Computed values

formula	symmetry	system	method	calculated minimum direct band gap [eV]
Zn2SSe	P-4m2	+3% biaxial strain in the (001) plane	PBE0@PBE	3.303